* half-Heusler PtSnTi: DFT-r2SCAN maximum directional lattice thermal conductivity at 300 K from the Boltzmann transport equation with r2SCAN 18.56 W/(m K)
* GeIn4S4 (space group Pa-3): DFT-r2SCAN maximum directional lattice thermal conductivity at 300 K from the Boltzmann transport equation with r2SCAN 4.22 W/(m K)
* Au2BaGeSe4 (space group C222_1), temperature: 300: r2SCAN+rVV10 maximum directional lattice thermal conductivity at 300 K from the Boltzmann transport equation with r2SCAN 1.32 W/(m K), r2SCAN-BTE orientationally averaged lattice thermal conductivity at 300 K in the isotopically pure limit 0.86 W/(m K), four-phonon contribution to the total scattering rate of heat-carrying phonons at 300 K (BTE, r2SCAN) 10.7 %, phonon mean free path at which the normalized cumulative κL reaches 0.5 (BTE with r2SCAN, T = 300 K) 18.3 nm, a-axis lattice thermal conductivity at 300 K (r2SCAN, phonon BTE) 1.32 W/(m K), b-axis κl at T = 300 K obtained by solving the BTE with the r²SCAN functional 0.61 W/(m K)
* Ga2Ge2Se5 (space group Pna2_1): DFT-r2SCAN maximum directional lattice thermal conductivity at 300 K from the Boltzmann transport equation with r2SCAN 2.58 W/(m K)